ordered In0.5Ga0.5Sb (C222), neutral gallium monovacancy (site 2 of 2), 36-atom cell; hybrid DFT (HSE06); density of states within about 0.4 eV of the Fermi level: 0.366 states/eV per atom
HfWTi2C4 (R-3m); r²SCAN+SOC; density of states within about 0.4 eV of the Fermi level: 0.258 states/eV per atom
MoFeIr6 (P4/mmm), neutral Fe vacancy, 32-atom cell; DFT (PBEsol) (remark: not the ground state); density of states within about 0.4 eV of the Fermi level: 0.860 states/eV per atom; spin polarisation near the Fermi level: 7.25 %; net spin moment of the cell: 8.791 μB; largest spin moment on one atom: 2.659 μB
fcc Au, silver substitutional, 6.25% Ag; SCAN+rVV10; density of states within about 0.4 eV of the Fermi level: 0.273 states/eV per atom
MgAg3Ga3 (R-3m); hybrid DFT (HSE06); density of states within about 0.4 eV of the Fermi level: 0.273 states/eV per atom
Zr4N3 (P-1), Hf substituting for Zr (5-fold site), 1 in 16; r²SCAN+SOC; density of states within about 0.4 eV of the Fermi level: 0.364 states/eV per atom
ZrPdIn5 (P4/mmm); HSE12s; density of states within about 0.4 eV of the Fermi level: 0.382 states/eV per atom
Li2CdGe (Fm-3m); WC; density of states within about 0.4 eV of the Fermi level: 0.277 states/eV per atom
rock salt ZrC, rhodium replacing zirconium, 1 in 16; hybrid DFT (HSE06); density of states within about 0.4 eV of the Fermi level: 0.194 states/eV per atom
YbNi2B2C (I4/mmm), Ge substituting for C, 1 in 5; hybrid DFT (HSE06); density of states within about 0.4 eV of the Fermi level: 0.258 states/eV per atom
Mn2Fe4GeGa (Amm2); hybrid DFT (HSE06); density of states within about 0.4 eV of the Fermi level: 0.353 states/eV per atom; spin polarisation near the Fermi level: -22.74 %; largest spin moment on one atom: 4.016 μB
kotulskite (PdTe) (P63/mmc); MGGAC; density of states within about 0.4 eV of the Fermi level: 0.514 states/eV per atom